Calculated properties

Hf4RhZn in P4/mmm by GAM -> density of electronic states g(E) within roughly 0.4 eV on either side of the Fermi level 0.691 states/eV per atom
Sr2Pd2Ag in C2/m by GAM -> density of electronic states g(E) within roughly 0.4 eV on either side of the Fermi level 0.413 states/eV per atom
AlB2 in P6/mmm by PBEsol -> density of electronic states g(E) within roughly 0.4 eV on either side of the Fermi level 0.124 states/eV per atom, G_Hill 125.5 GPa, Young's modulus (Voigt–Reuss–Hill average) 308.5 GPa, elastic stiffness constant C11 567.0 GPa, elastic stiffness constant C12 98.07 GPa, elastic stiffness constant C13 5.25 GPa; vs expt.: Young's modulus = 412 GPa
CaSrF2 in C2/m by rev-vdW-DF2 -> density of electronic states g(E) within roughly 0.4 eV on either side of the Fermi level 0.459 states/eV per atom
CaNiSi2 in C2/m by rVV10 -> density of electronic states g(E) within roughly 0.4 eV on either side of the Fermi level 0.333 states/eV per atom
Ta2WAl9 in Fmmm by r2SCAN -> density of electronic states g(E) within roughly 0.4 eV on either side of the Fermi level 0.293 states/eV per atom
NbPd3 in Fmmm by r²SCAN+SOC -> density of electronic states g(E) within roughly 0.4 eV on either side of the Fermi level 0.475 states/eV per atom
Mg2RhAl3 in R-3m by r2SCAN -> density of electronic states g(E) within roughly 0.4 eV on either side of the Fermi level 0.321 states/eV per atom
Ta2RhAu in P4/mmm by BEEF-vdW -> density of electronic states g(E) within roughly 0.4 eV on either side of the Fermi level 0.692 states/eV per atom, maximum phonon frequency at Γ (simulation cell) 197.5 1/cm, excess enthalpy over a mechanical mixture of P4/mmm TaRh and P4/mmm TaAu -5.158 meV atom⁻¹
TiAg3 in I4/mmm by BEEF-vdW -> density of electronic states g(E) within roughly 0.4 eV on either side of the Fermi level 0.937 states/eV per atom, spin polarisation in the vicinity of the Fermi level 26.78 %, largest on-site spin moment 0.713 Bohr magnetons
RhSn2 in Fm-3m by HSE06 (remark: doubtful) -> density of electronic states g(E) within roughly 0.4 eV on either side of the Fermi level 0.380 states/eV per atom
Rh2CuAl3 in P4/mmm by r²SCAN+SOC -> density of electronic states g(E) within roughly 0.4 eV on either side of the Fermi level 0.241 states/eV per atom
Co2NiFe3 in C2/m by WC -> density of electronic states g(E) within roughly 0.4 eV on either side of the Fermi level 0.988 states/eV per atom, spin polarisation in the vicinity of the Fermi level -46.91 %, largest on-site spin moment 2.671 Bohr magnetons
Hf2TaSn in Ama2 by r²SCAN+D3(BJ)+SOC -> density of electronic states g(E) within roughly 0.4 eV on either side of the Fermi level 1.087 states/eV per atom, excess enthalpy over a mechanical mixture of Pm-3n Hf3Sn and Pm-3n Ta3Sn 48.99 meV atom⁻¹
TaTiN2 in P321, using the TaMoN2 cell parameters by PBEsol -> density of electronic states g(E) within roughly 0.4 eV on either side of the Fermi level 0.413 states/eV per atom
Sn4Ge7Si in P3m1 by LDA -> density of electronic states g(E) within roughly 0.4 eV on either side of the Fermi level 0.177 states/eV per atom
Bi4PdRh in P2/m by HSE06 -> density of electronic states g(E) within roughly 0.4 eV on either side of the Fermi level 0.236 states/eV per atom, maximum phonon frequency at Γ (simulation cell) 127.0 1/cm
YPdCdGe2 in F222 by r2SCAN -> density of electronic states g(E) within roughly 0.4 eV on either side of the Fermi level 0.231 states/eV per atom
Mg3WAs3 in Cmcm by LDA -> density of electronic states g(E) within roughly 0.4 eV on either side of the Fermi level 0.409 states/eV per atom
SrCa3Sb8 in Cm by PBEsol -> density of electronic states g(E) within roughly 0.4 eV on either side of the Fermi level 0.321 states/eV per atom, G_Hill 22.00 GPa, Young's modulus (Voigt–Reuss–Hill average) 54.90 GPa, maximum phonon frequency at Γ (simulation cell) 190.8 1/cm, excess enthalpy over a mechanical mixture of P21/m SrSb2 and P21/m CaSb2 6.692 meV atom⁻¹, Poisson's ratio (Voigt–Reuss–Hill average) 0.248
ZrSc7Sn4 in I-42m by SOGGA -> density of electronic states g(E) within roughly 0.4 eV on either side of the Fermi level 0.897 states/eV per atom
Hf4SbAs3Bi4 in I4mm by PBEsol (remark: doubtful) -> density of electronic states g(E) within roughly 0.4 eV on either side of the Fermi level 0.263 states/eV per atom
Y5C in C2/m by PBEsol -> density of electronic states g(E) within roughly 0.4 eV on either side of the Fermi level 1.168 states/eV per atom
CdI2-type nickel ditelluride by LDA -> density of electronic states g(E) within roughly 0.4 eV on either side of the Fermi level 0.524 states/eV per atom